A knocked-on oxygen atom in MgO (Fm-3m, #225) (one simulation of a primary knock-on atom with 6 bonds to magnesium, 0 K cell of 184 atoms, launched with 42.8 eV roughly 3° off [211] and 33° from head-on toward a bonded neighbor, launch line passing 1.1 Å from the magnesium atom 1.8 Å ahead) was studied in r2SCAN molecular dynamics, where its distance of the struck atom from its site (at 28.1 fs) equals 2.61 Å, its distance of the struck atom from its site (at 41.12 fs) equals 2.68 Å, its distance of the struck atom from its site (at 62.35 fs) equals 2.95 Å, its distance of the struck atom from its site (at 93.64 fs) equals 2.71 Å, its distance of the struck atom from its site (at 139.12 fs) equals 2.77 Å and its distance of the struck atom from its site (at 209.64 fs) equals 3.19 Å.
Within DFT (PBEsol), the band of the bend of CH bonded to two C (the 7th highest in wavenumber of 9 such; one mode per cell) at the reacting site after the step O-H* + SiPh(OMe)3 → O-SiPh(OMe)2* + MeOH on surface-hydroxylated α-Al2O3(0001) with bridge-bonded OH at an areal density of 15.3 nm⁻² (cell covering 1.4 square nanometres) (remark: not checked against measurements; the product may have lower forms; rough, from few k-points) is found to have an infrared intensity (per cell, summed over both in-plane directions) of 41 km/mol.
the TiN (553) surface (Fm-3m, #225) (bulk-terminated steps on Ti-terminated (111) terraces, most stable edge termination in PBEsol at chemical potentials midway between the elemental limits, lowest-coordinated atom Ti (CN = 3), N excess of 0.67 per step period versus bulk plus terraces) was studied in LDA on rescaled PBEsol geometries (remark: not checked against measurements), where its surface energy (chemical potentials midway between the pure elements' limits) equals 3.88 J/m².
Within RPBE, Cl occupying Al sites at the coincidence-lattice interface of IrAl(110) against Ta-terminated TaN(0001) (WC structure) (areal solute density 1/1.14 nm⁻², commensurate 9:16 surface cells, θ = 5.9°, ε(TaN) = -0.4%, -4.2%) (remark: not checked against measurements; an idealized interface, with no sites tried inside the TaN) is found to have a segregation energy from a substitutional site in bulk IrAl (negative if bound) (most stable site) of -1.72 eV.
Within HSE06 ΔSCF on r2SCAN geometries, an In atom (neighbours O at 2.06, 2.06, 2.17 and 2.17 Å; H at 1.87 Å; nearest metal Zn at 3.07 Å; 1.87 Å from the defect) at interstitial H (charge -1; as H on metal; nearest metals In at 1.9 Å, In at 2.0 Å, In at 2.8 Å, Zn at 3.0 Å and In at 3.2 Å) in amorphous ternary oxide containing indium and zinc in a mole ratio of 5 to 1 (remark: not checked against measurements; a learned potential made the glass; usually not the lowest form at this charge; includes a lasting rearrangement of the glass; without the cell's charged background, about 0.2 eV higher per unit of positive charge) is found to have a core-level In 3d binding-energy shift (relative to its element's mean in the defect-free film) of -0.22 eV.
Within LC-ωPBE-D3(BJ)/SMD//B3LYP-D4, the aqueous cleavage of the Si-Si bond of Si(OSiH3)(SiH3)(OH)-SiH3 (a cluster model of silicon with oxygen) by F⁻ (plus 3 explicit H2O, etchant conc. 1 M, proceeding associatively) (remark: this method missed its lab check; no saddle was found, so a constrained structure stands in for it; in ωB97M-V/SMD it lies below a neighboring minimum, so is no barrier from that side) is found to have a Gibbs energy of the first transition state relative to the separated reactants (Si-F forms, 25 °C) of 34.0 kJ/mol.
Within r2SCAN on HSE06 geometries, Fe on Ga's site next to Zn on Ga's site in wurtzite GaN (P63mc) (charge -1, spin 5/2, about Cs symmetry, nucleus: Ga with 4 N at 1.94 to 1.95 Å, 3.19 Å from the atom with the most spin, mean of 2 alike, the lower in isotropic coupling's size of 2 such) (remark: the isotropic part lacks core polarization; in a test radical the isotropic part was over 25% off the all-electron value) is found to have an isotropic ⁶⁹Ga hyperfine coupling a of 6.99 MHz and an axial ⁶⁹Ga hyperfine coupling b (A∥ = a + 2b) of 0.89 MHz.
polar orthorhombic (Pca21) HfO2 with Sr on 3.12% of the cation sites and Ta on 6.25% of the cation sites (0 GPa, Hf29Ta2SrO64 quasirandom supercell, single configuration, single domain, 1-axis on the long axis, 3-axis on the polarization vector as defined from cubic fluorite) was studied in DFT (PBEsol) (remark: not checked against measurements), where its elastic constant C11 equals 373 GPa, its elastic constant C22 equals 386 GPa, its elastic constant C33 equals 372 GPa, its elastic constant C23 equals 129 GPa, its elastic constant C13 equals 114 GPa and its elastic constant C12 equals 148 GPa.
Within r2SCAN+rVV10, a Cl atom (in Cl3Sn; bonded to Sn; accepting an H bond from O; one of 3 alike) of reacted SnCl4 (split into Cl3Sn (on Si) and Cl (on Si)) on Si(100)-(2×1), with one OH and one H on each dimer, and every OH on the same side of the row (coverage 0.85 per nm²) (remark: the surface is metastable, as it has a lower form; other products may be lower) is found to have a bond length Cl-Sn of 2.35 Å, a hydrogen-bond length from H to its acceptor (accepted from O) of 2.43 Å and a height above the adsorbate-free surface's top heavy atom of 1.7 Å.
Within r2SCAN on HSE06 geometries, interstitial O complexed with a Si antisite on the C site (O_i–Si_C) in 4H-SiC (4H polytype, charge +1, spin 1/2, on the quasi-cubic site of C, about C1 symmetry, nucleus: C with 4 Si at 1.86 to 1.90 Å, 3.08 Å from the atom with the most spin, mean of 2 alike) (remark: this charge is never the stable one; in a test radical the isotropic part was over 25% off the all-electron value) is found to have an isotropic ¹³C hyperfine coupling a of 14.7 MHz and an axial ¹³C hyperfine coupling b (A∥ = a + 2b) of 2.98 MHz.
Within BEEF-vdW on rev-vdW-DF2 geometries, an ordered monolayer of the phosphonic acid C6H2F5O3P (R-PO(OH)2 → RPO3H* + ½ H2, R = pentafluorophenyl) on Au(111) (clean surface) (grafting density 3.43 molecules/nm², 2 per simulation cell) (remark: not checked against measurements; without the herringbone reconstruction) is found to have a reaction energy per molecule (from the uncoated surface and the gas, negative if favourable) of -0.32 eV and a work function of the uncoated surface of 5.37 eV.
antipolar orthorhombic Pbca HfO2 with cation fractions of 3.12% calcium and 6.25% tantalum (cell and ions relaxed to zero stress, single Hf29Ta2CaO64 SQS cell) was studied in DFT (PBEsol) (remark: not checked against measurements), where its shortest edge of the pseudocubic cell equals 4.990 Å, its middle edge of the pseudocubic cell equals 5.048 Å and its longest edge of the pseudocubic cell equals 5.217 Å.
Within HSE06 hybrid DFT, interstitial H in amorphous In-Si-Zn-O with an In:Si:Zn atomic ratio of 3:1:2 (145-atom supercell, sample 6, EF at the CBM, referenced to ½H2) (remark: a learned potential made the glass; the activation energy is too high, to judge by measurements on In-Ga-Zn oxides) is found to have a lowest formation energy plus long-range migration barrier (charge +1) of 0.29 eV.
Within PBEsol ΔSCF on r2SCAN+rVV10 geometries, an O atom (in C3H5O2; bonded to C, and to Hf of the surface; one of 2 alike) of reacted EtCOOH (split into C3H5O2 (on Hf) and H (on O)) on bare monoclinic HfO2(-111) (coverage 0.76 per nm²) (remark: not checked against measurements; other products may be lower) is found to have a core-level O 1s binding-energy shift (relative to O bonded to C in gaseous EtCOOH) of -0.91 eV.
Within LAK on r2SCAN geometries, a Ga atom (bonded to 5 O; to 4 O without the defect; 2.37 Å from the defect) at an O vacancy (charge +2; the missing O was bonded to 1 In and 2 Ga; nearest metals In at 2.1 Å, Ga at 2.2 Å, Ga at 2.4 Å, Ga at 3.0 Å and Ga at 3.7 Å) in amorphous In-Ga oxide (In:Ga = 1:2) (remark: such values missed their lab check; a learned potential made the glass; includes a lasting rearrangement of the glass; the sign means little, as η is near 1) is found to have a quadrupole coupling C_Q of ⁷¹Ga of -26.0 MHz.
Within r2SCAN+rVV10//rev-vdW-DF2, CH2 on Cp-precovered Mo(110) (2.3 Cp/nm²) (1.75 nm² of surface per periodic cell) (remark: the same calculation in rev-vdW-DF2 missed its lab check on clean surfaces; the clean surface's cell may differ in width) is found to have a change in adsorption energy from the clean surface (positive if weaker) of 0.01 eV.
Within r2SCAN meta-GGA, an O atom (bonded to 2 In, 1 Ga and 1 Zn; to 2 In and 1 Ga without the defect; 3.43 Å from the defect) at an O vacancy with one H 4.3 Å away (charge +1; as H on metal; the missing O was bonded to 3 Ga and 1 Zn; the metals nearest to the vacant site are Ga at 2.1 Å, Zn at 2.2 Å, Ga at 2.4 Å, Ga at 2.5 Å and Ga at 3.1 Å) in amorphous InGaZnO4 with a low mass density of 5.53 g cm⁻³ (remark: not checked against measurements; a learned potential made the glass; the structure isn't a minimum in HSE06; without the cell's charged background, about 0.2 eV higher per unit of positive charge; with the core hole its sign may differ) is found to have an initial-state O 1s binding-energy shift (relative to its element's mean in the defect-free film) of 0.06 eV and an initial-state O 1s binding-energy shift (relative to the same atom without the defect) of 0.37 eV.
Within LAK on r2SCAN geometries, a Ga atom (bonded to 5 O; 2.62 Å from the defect) at interstitial H (charge +1; as a hydroxyl; nearest metals Zn at 2.3 Å, Ga at 2.3 Å, Zn at 2.4 Å, Ga at 2.6 Å and Ga at 2.6 Å) in amorphous Ga-Zn oxide (Ga:Zn = 1:1) (remark: such values missed their lab check; a learned potential made the glass) is found to have a quadrupole coupling C_Q of ⁷¹Ga of 20.7 MHz.
The etch step (*N)2(*NH)HfF + HF(g) + H2O(g) → (*N)2HfF2···*NH2 + H2O(g) (HF adding across the Hf-N back bond (to *NH), with H2O as the proton's relay; Hf in place of the reacting Si atom; the site also has a dative bond to *NH) on β-phase Si3N4 (0001) surface functionalized with NH2 at 6.0 groups/nm² and NH at 6.0 groups/nm² (computational cell spanning 1.50 nm² in the surface plane) was studied in HSE06-D3(BJ)//r2SCAN+rVV10 (remark: not checked against measurements), where its co-adsorption energy of both molecules before reaction (negative if bound) equals -1.39 eV.
an added oxygen atom in amorphous TiB2 (mean across models, occupation ½ of the energetically most favourable site, ideal triplet O2 gas) was studied in RPBE on rescaled r2SCAN geometries (remark: not checked against measurements; the glass itself settled at a site, which makes this unsure; a most stable site has a host atom moved to another place, and a lower one may have been missed; a learned potential made the glass), where its log10 of the gas pressure in bar (25 °C) equals -96.7, its log10 of the gas pressure in bar (100 °C) equals -75.3 and its log10 of the gas pressure in bar (400 °C) equals -37.4.
a wurtzite-phase GaN(0001) capacitor with NiO2-terminated LaNiO3(001) top and bottom electrodes shorted together (8 cation planes (monodomain), cubic-perovskite LaNiO3 electrodes strained to the film) was studied in RPBE on r2SCAN+rVV10 geometries (remark: the same calculation in r2SCAN+rVV10 missed its lab check; an electrode reconstructed; an interface reacted; sensitive to spin; includes any change in the interface's bonding), where its change in the electron barrier on polarization switching (pointing away from the electrode minus toward it) equals 0.05 eV.
An O atom (neighbours Ga at 1.91 Å (which has 5 O), Zn at 1.92 Å (5 O), Ga at 2.07 Å (5 O), Zn at 2.13 Å (5 O); 3.68 Å from the defect) at an O vacancy (charge 0; the missing O was bonded to 3 Ga; nearest metals Ga at 1.6 Å, Ga at 1.7 Å, Ga at 2.1 Å, Zn at 2.8 Å and Ga at 3.0 Å) in amorphous Ga-Zn oxide (Ga:Zn = 5:1) was studied in LAK on r2SCAN geometries (remark: such values missed their lab check; a learned potential made the glass), where its quadrupole coupling C_Q of ¹⁷O equals 2.58 MHz and its field-gradient asymmetry η equals 0.35.
Within rev-vdW-DF2, an ordered monolayer of the sulfonic acid C12H26O3S (R-SO3H → RSO3* + ½ H2, R = dodecyl) on bare NiAl(110) (4.33 molecules per nm², 1 per cell) (remark: this kind of calculation missed its lab check) is found to have a monolayer thickness (from the uncoated surface's top atom to the molecules', not counting H) of 15.1 Å.
Rh(hfac)(CO) + CH3OH → RhH(CH3O)(hfac)(CO) (gas phase, oxidative addition) (hfac: hexafluoroacetylacetonate) was studied in ωB97M-V//ωB97X-D3(BJ) (remark: this method missed its lab check on transition metals' reaction enthalpies), where its reaction enthalpy at 298 K equals -25.7 kJ/mol, its Gibbs energy of reaction at 100 °C and 1 bar equals 38.6 kJ/mol, its Gibbs energy of reaction at 200 °C and 1 bar equals 56.2 kJ/mol, its Gibbs energy of reaction at 300 °C and 1 bar equals 73.7 kJ/mol and its Gibbs energy of reaction at 400 °C and 1 bar equals 90.9 kJ/mol.
Within r2SCAN+rVV10, the reaction Ge-S + H2 → Ge-H + H-S of one molecule with one Ge-S bond in a-GeS2 (breaking one 2.33 Å bond, chosen for its low saddle-point energy, between an attacked Ge with 4 S ligands and a leaving S linking 3 Ge at 76° and 81° to the bond) (remark: this method missed its lab check on reaction energies; a learned potential made the glass) is found to have a reaction energy (from the free gas and the empty glass, negative if favourable) of -0.34 eV.
Ta-site Ge (GeTa) in TaN (P-6m2, #187) (rich limits from the elemental reference phases or the onset of spontaneous vacancy formation, neglecting secondary compound phases) was studied in PBEsol on r2SCAN geometries (remark: not checked against measurements), where its solution energy (Ta-rich, Ge from bulk Ge) equals 4.32 eV and its solution energy (N-rich, Ge from bulk Ge) equals 1.65 eV.
the exchange equilibrium [Ge(OH)6]^2- + C6H5NO2 <=> [Ge(C6H4NO2)(OH)5]^2- + H2O in aqueous medium (ligand, in any protonation state: picolinate) was studied in ωB97M-V/SMD//B3LYP-D4 with no outer waters (remark: not checked against measurements, and ωB97M-V/SMD's mean absolute error on binding constants is 9.3 log units), where its log10 of the equilibrium constant at 25 °C equals 6.4 and its standard Gibbs energy of reaction at 25 °C equals -36.4 kJ/mol.
A Zn atom (bonded to 4 O; to 5 O without the defect; 2.53 Å from the defect) at interstitial H (charge -1; as H on metal; nearest metals Zn at 1.7 Å, Zn at 1.7 Å, Zn at 2.5 Å, Zn at 2.7 Å and In at 3.0 Å) in amorphous mixed oxide of indium, gallium and zinc in the atomic proportions 2:1:3 was studied in LAK on r2SCAN geometries (remark: such values missed their lab check; a learned potential made the glass; usually not the lowest form at this charge; includes a lasting rearrangement of the glass), where its quadrupole coupling C_Q of ⁶⁷Zn equals 30.5 MHz.
Within r2SCAN+rVV10, the reaction AlCl3(g) → AlCl2* + Cl* (dissociative adsorption; AlCl2 goes to the N atom and Cl to the In atom) at two top atoms that face each other across a trough (bare In and bare N) on bare InN(10-10) (cell cross-section 1.61 nm² parallel to the surface) is found to have a zero-point correction to the activation barrier (from the adsorbed state) of -0.02 eV, a zero-point correction to the transition-state energy (relative to the separated reactants) of 0.03 eV, a zero-point correction to the adsorption energy before reaction of 0.04 eV and a zero-point correction to the reaction energy (from the separated reactants to the product) of 0.03 eV.
A C atom (in C5O5W; bonded to O and W, and to Pd of the surface; one of 3 alike) of reacted W(CO)6 (split into C5O5W (on Pd) and CO (on Pd)) on adsorbate-free Pd (111) facet (0.95 nm⁻² coverage) was studied in RPBE ΔSCF on r2SCAN+rVV10 geometries (remark: its lab check passed, but had no case like this; other products may be lower), where its core-level C 1s binding energy (from the Fermi level, calibrated to one measured line) equals 285.35 eV.
Within r2SCAN meta-GGA, Ge impurity at the Sigma 11 (113) symmetric tilt boundary about [1-10] in fcc Ir (replacing Ir at the most open boundary site, coverage of one solute atom per 0.86 nm²) (remark: this method missed its lab check) is found to have a segregation energy from a substitutional site in bulk Ir (negative if bound) of -0.12 eV.
crystalline germanium (Fd-3m) with 3.4×10²⁰ cm⁻³ of cadmium impurities occupying 0.781% of the lattice sites (periodic dopants in charge state q = 0, undoped lattice parameters from r2SCAN, w/o SOC, CB edge taken as Ec(L)) was studied in LAK on r2SCAN geometries (remark: not checked against measurements; its carriers are neither clearly free nor bound; the valence band edge is ill-defined), where its shift on doping of the lowest level into which the valence band edge splits equals -0.336 eV, its spectral weight of the lowest level into which the valence band edge splits equals 28 %, its shift on doping of the second-lowest level into which the valence band edge splits equals 0.224 eV and its spectral weight of the second-lowest level into which the valence band edge splits equals 70 %.